First-principles data

Q: What does MACE-MPA-0 (machine-learned potential) give for the Au(Pt) (q = 0) defect (site 3 of 4) in Rh₂Pt₉Au (P4/mmm, #123) (24-atom cell, from the pure elements)?
A: The defect formation energy is 0.40 eV.

Q: What does PET-OMat-S (machine-learned potential) give for a neutral Cs vacancy in Cs2NaAsBr6 (Fm-3m) (30-atom cell, from the pure elements)?
A: The defect formation energy is 4.19 eV.

Task: estimate the HSE06+D3(BJ) result for a neutral Sb vacancy (site 4 of 4) in Sb2STe2 (Cm) (30-atom cell, from the pure elements) (remark: doubtful: it includes the strain energy of another functional's geometry).
Answer: defect formation energy 2.28 eV

Task: estimate the r2SCAN meta-GGA result for the Pd(Ga) (q = 0) defect in Y₂PdGa (Fm3̄m, #225) (32-atom cell, from the pure elements).
Answer: defect formation energy -0.62 eV

Q: What does DFT-LDA give for the V(Cu) (q = 0) defect in Cu₆BiO₈ (Fm3̄m, #225) (30-atom cell, from the pure elements) (remark: doubtful: it includes the strain energy of another functional's geometry)?
A: The defect formation energy is 1.70 eV.

Task: estimate the PET-OMAD-S (machine-learned potential) result for the Cu(Ag) (q = 0) defect (next to 9 Ag and 3 Cu) in Ag₈Cu (P3̄1m, #162) (27-atom cell, Cu-rich).
Answer: defect formation energy 0.35 eV

Task: estimate the r2SCAN+SOC result for the V(Ga) (q = 0) defect (5-fold site) in Ba₂AuGa₃Ge₄ (P4̄m2, #115) (40-atom cell, from the pure elements) (remark: doubtful: it includes the strain energy of another functional's geometry).
Answer: defect formation energy 1.09 eV

Task: estimate the r2SCAN meta-GGA result for the V(Zn) (q = 0) defect (site 3 of 7) in Au₃Zn₁₃ (Amm2, #38) (32-atom cell, Au-rich).
Answer: defect formation energy 0.07 eV

Q: What does HSE06 hybrid DFT give for the V(Sc) (q = 0) defect in Sc₂CoNiGa₁₀ (P4/mmm, #123) (28-atom cell, from the pure elements) (remark: doubtful: it includes the strain energy of another functional's geometry)?
A: The defect formation energy is 2.46 eV.

Q: What does r2SCAN+D3(BJ) give for the V(S) (q = 0) defect (site 2 of 5) in ordered MoS₁.₂₅Se₀.₂₅Te₀.₅ (Pm, #6) (24-atom cell, from the pure elements)?
A: The defect formation energy is 3.40 eV.

Task: estimate the optB88-vdW result for the Hᵢ (q = 0) defect in NiSn₂ (Fm3̄m, #225) (24-atom cell, Sn-rich).
Answer: defect formation energy 0.82 eV

Task: estimate the r2SCAN+rVV10 result for the V(S) (q = 0) defect (site 3 of 5) in Pb₅SnS₅Se (Pm, #6) (24-atom cell, from the pure elements).
Answer: defect formation energy 2.50 eV

Q: What does DFT (PBEsol) give for the Fᵢ (q = 0) defect in ordered Rb₀.₈K₀.₂F (Immm, #71) (30-atom cell, from the pure elements)?
A: The defect formation energy is 0.42 eV.

Task: estimate the HSE06 hybrid DFT result for the V(Mg) (q = 0) defect (14-fold site) in Mg₄Pd₃Au (R3̄m, #166) (32-atom cell, from the pure elements) (remark: doubtful: it includes the strain energy of another functional's geometry).
Answer: defect formation energy 2.36 eV

Task: estimate the r2SCAN meta-GGA result for the V(As) (q = 0) defect (site 2 of 3) in ordered In₀.₂Ga₀.₈As (I4̄m2, #119) (30-atom cell, from the pure elements).
Answer: defect formation energy 3.62 eV

Task: estimate the r2SCAN meta-GGA result for the V(Ir) (q = 0) defect (site 2 of 3) in FeIr₅ (Cmmm, #65) (48-atom cell, Ir-rich).
Answer: defect formation energy 2.03 eV

Q: What does PET-OMat-S (machine-learned potential) give for the Co(Cr) (q = 0) defect in CrCo₄Ga₃ (P4/mmm, #123) (32-atom cell, from the pure elements)?
A: The defect formation energy is 0.20 eV.

Task: estimate the r2SCAN meta-GGA result for the V(S) (q = 0) defect in Cu₃TaS₃Te (R3m, #160) (32-atom cell, from the pure elements).
Answer: defect formation energy 4.29 eV

Q: What does PET-OMat-S (machine-learned potential) give for the Cᵢ (q = 0) defect in CoNi₂Sb (P4/mmm, #123) (32-atom cell, from the pure elements)?
A: The defect formation energy is 0.41 eV.

Q: What does r2SCAN+D3(BJ)-ATM give for the V(Zn) (q = 0) defect (8-fold site) in La₃Ag₅Zn₆ (C2/m, #12) (28-atom cell, from the pure elements) (remark: doubtful: it includes the strain energy of another functional's geometry)?
A: The defect formation energy is 1.22 eV.

Task: estimate the r2SCAN meta-GGA result for the V(Sc) (q = 0) defect (14-fold site) in Sc₃RuAg₂ (P4/mmm, #123) (24-atom cell, from the pure elements).
Answer: defect formation energy 1.86 eV

Task: estimate the r2SCAN meta-GGA result for the V(In) (q = 0) defect in ordered Mg₁.₅Zn₀.₅In (P4/mmm, #123) (24-atom cell, from the pure elements).
Answer: defect formation energy 0.92 eV

Q: What does PET-OMat-S (machine-learned potential) give for the Nb(Ti) (q = 0) defect (site 1 of 2) in ZrTi₄NbN₆ (P2/m, #10) (24-atom cell, from the pure elements)?
A: The defect formation energy is 1.54 eV.

Task: estimate the HSE06 hybrid DFT result for the V(Si) (q = 0) defect (site 2 of 2) in Cu₂Si (P6̄2m, #189) (27-atom cell, Si-rich) (remark: doubtful: it includes the strain energy of another functional's geometry).
Answer: defect formation energy -0.53 eV

Task: estimate the DFT (PBEsol) result for a neutral C-on-Al antisite (site 1 of 2) in Hf4Nb2Al3C3 (C2/c) (24-atom cell, from the pure elements).
Answer: defect formation energy 3.35 eV

Q: What does MACE-MPA-0 (machine-learned potential) give for the Si(Cr) (q = 0) defect in VCrFeSi (F4̄3m, #216) (32-atom cell, from the pure elements)?
A: The defect formation energy is 1.03 eV.

Task: estimate the OFR2 result for a neutral C vacancy (next to 3 Nb and 3 W) in Nb2WAlC2 (P63mc) (48-atom cell, from the pure elements) (remark: doubtful: it includes the strain energy of another functional's geometry).
Answer: defect formation energy 0.60 eV

Q: What does r2SCAN meta-GGA give for the V(Ga) (q = 0) defect (site 1 of 5) in In₂Ga₅P₆As (P1, #1) (42-atom cell, from the pure elements) (remark: doubtful)?
A: The defect formation energy is 4.57 eV.

Task: estimate the MACE-MPA-0 (machine-learned potential) result for the V(P) (q = 0) defect in Cr₆AlP (Pm3̄, #200) (32-atom cell, from the pure elements).
Answer: defect formation energy 4.30 eV

Q: What does DFT (PBEsol) give for the V(Zn) (q = 0) defect (site 3 of 7) in ordered Cd₀.₁₂₅Zn₀.₈₇₅O (P3m1, #156) (48-atom cell, from the pure elements) (remark: doubtful)?
A: The defect formation energy is 5.69 eV.

Task: estimate the mBEEF result for the Te(Pb) (q = 0) defect in PbCd₃Se₂Te₂ (Pm, #6) (32-atom cell, from the pure elements) (remark: doubtful: it includes the strain energy of another functional's geometry).
Answer: defect formation energy 1.82 eV

Q: What does OFR2 give for the V(In) (q = 0) defect (site 4 of 4) in In₄Ga₂AlP₇ (R3m, #160) (42-atom cell, from the pure elements) (remark: doubtful: it includes the strain energy of another functional's geometry)?
A: The defect formation energy is 4.07 eV.